optB88-vdW gives Au<sub>2</sub>CuPS<sub>4</sub> (I-4, no. 82) (remark: doubtful: it includes the strain energy of another functional's geometry) a formation energy of -0.14 eV per atom. r2SCAN meta-GGA predicts that Au<sub>3</sub>Ga<sub>2</sub>B (Pmm2, no. 25) has a formation energy of 0.24 eV per atom. r²SCAN+SOC gives W<sub>5</sub>NbAl<sub>2</sub> (P-4m2, no. 115) a formation energy of -0.12 eV per atom. DFT-LDA gives Na<sub>2</sub>ZnSnSeS<sub>3</sub> (Cm, no. 8) (remark: doubtful: it includes the strain energy of another functional's geometry) a formation energy of -0.80 eV per atom. DFT-LDA gives Bi<sub>2</sub>Sb<sub>2</sub>S<sub>3</sub>Te<sub>3</sub> (R-3m, no. 166) a formation energy of -0.27 eV per atom. DFT (PBEsol) predicts that NaCd<sub>2</sub>InSe<sub>3</sub>S (Cm, no. 8) has a formation energy of -0.68 eV per atom. HSE06 hybrid DFT predicts that LaAuZn<sub>2</sub>Sn (I4mm, no. 107) (remark: doubtful: it includes the strain energy of another functional's geometry) has a formation energy of -0.60 eV per atom. PET-MAD-S 1.6 (machine-learned potential) predicts that Ca<sub>2</sub>RuN<sub>2</sub> (I4/mmm, no. 139) has a formation energy of -0.74 eV per atom.